Simulation summary

Task: estimate the r²SCAN result for rubidium hexafluorobismuthate (P43, no. 78).
Answer: formation enthalpy -2.39 eV/atom